C40 TiSi2 (#180) / RPBE (remark: −0.26 eV on another face) / ΔE_H (RPBE) -0.03 eV
mixed-valence perovskite AuCsI3, (001) face / r²SCAN+rVV10 / specific surface energy 0.24 J/m²
Zn3Cu2SiS6 (#5) / HSE06 / total magnetic moment per atom 0.00 μ_B/atom
Au2Cu3Y (#160) / r2SCAN / compression modulus 131 GPa
Cu2ZnSiO4 (I-42d) / HSE06 / V/N 13.1 Å3/atom
GaZrSc2 (#123) / r2SCAN / V/N 21.0 Å3/atom
InAgGeS4 (#62) / HSE06 / computed Eg^dir 1.06 eV
SnGe4Si3 (P-43m) / r2SCAN / compression modulus 75 GPa
CH3NH3TlGe2Br6 (R3) / r²SCAN+rVV10 / formation enthalpy -0.54 eV/atom
AgMgPO4·H2O (#7) / r2SCAN / self-trapping energy of the hole polaron 0.87 eV / energy of the self-trapped hole level above the valence band maximum 2.17 eV
BaO (P63/mmc) / r2SCAN / V/N 24.9 Å3/atom
BaAl2O4 (P6322) / r²SCAN+rVV10 / total magnetic moment per atom 0.00 μ_B/atom
Ga2Ir5Ca2 (#166), (10-10) face / r2SCAN / specific surface energy 1.83 J/m²
CuInTe2 (P41212) / HSE06 / computed Eg 1.04 eV; vs lab value: CuInTe2 (I-42d): band gap 0.96 eV (approximate)
KAg2SbS4 (I-42m) / DD-RSH-CAM with spin-orbit coupling / computed DD-RSH-CAM Eg(min. direct) − Eg(fundamental) 0.83 eV
Cd14TiTe16 (P-42m) / r2SCAN / compression modulus 34 GPa